First-principles data

B2 TiCo in Pm-3m, (1 1 0)-oriented surface, 8.4-Å-thick slab | r2SCAN meta-GGA (remark: doubtful) | magnetic moment: 0.16 μB per atom
ilmenite-type ZnGeO3 in R-3, (11-20)-oriented surface, 10.0-Å-thick slab | MACE-MPA-0 (machine-learned potential) | surface energy γ: 1.01 J/m2